Computed values

With PBEsol, we obtain for SrPdAs in Cmcm a bulk modulus of 72 GPa.
Calculations on PdAu2Al6 in Immm with PET-OMat-S (machine-learned potential) yield a bulk modulus of 104 GPa.
With SevenNet-l3i5 (machine-learned potential), we obtain for In2SnGeTe4 in P2/m a bulk modulus of 39 GPa.
With SevenNet-l3i5 (machine-learned potential), we obtain for Ba2Sr2P2O in I4/mmm a bulk modulus of 45 GPa.
With r²SCAN, we obtain for Co3NiB4 in Pm a bulk modulus of 312 GPa.
Calculations on Pd2AsTe in P2_1/c with PET-OMat-S (machine-learned potential) yield a bulk modulus of 85 GPa.
Calculations on Mo2AsP in Pmc2_1 with HSE06 yield a bulk modulus of 211 GPa.
Calculations on Zr4TiC5 in I4/mmm with PBEsol yield a bulk modulus of 239 GPa.
With PET-OMat-S (machine-learned potential), we obtain for CaLa2Ag3Au3 in P-62m a bulk modulus of 56 GPa.
With SevenNet-l3i5 (machine-learned potential), we obtain for MoPd3Se8 in R-3 a bulk modulus of 87 GPa.
Calculations on CuBSSe in I212121 with r²SCAN yield a bulk modulus of 109 GPa.
Calculations on Y3NiCu2Al3 in P-62m with PET-OMat-S (machine-learned potential) yield a bulk modulus of 82 GPa.
With PBEsol, we obtain for Fe2S3N in Pm a bulk modulus of 193 GPa.
Calculations on Zr3TiV6Ir2 in R3m with r²SCAN yield a bulk modulus of 190 GPa.
Calculations on YMn3Ga4O12 in Im-3 with r²SCAN (remark: not the ground state) yield a bulk modulus of 221 GPa.
With PET-OMAD-S (machine-learned potential), we obtain for CdHgMg4S4Se2 in Pm a bulk modulus of 53 GPa.